crystal; theory; calculated band gap Eg of MoS2 [eV]; calculated band gap Eg of WTe2 [eV]
WTe2/MoS2 van der Waals heterostructure; HSE06 with r2SCAN's spin-orbit shift; 2.07; 1.14